DFT results

clean (0001) facet of Ru, reaction Hf(MeCp)2Me(OMe) → C14H19HfO* + H* (by C-H scission; Hf(MeCp)2Me(OMe) = methoxo(methyl)bis(methylcyclopentadienyl)hafnium) at a full inhibitor layer of pyridine (bound by pyridine → pyridine*; 2.5 per nm²), surface cell area 1.57 nm² by r²SCAN+rVV10 (remark: the inhibitors move aside, over an unknown barrier) → Bader partial charge on the reacting Ru atom in the transition-state structure 0.09 e, Bader partial charge on the reacting C atom in the transition-state structure 0.41 e, Bader partial charge on the reacting H atom in the transition-state structure -0.06 e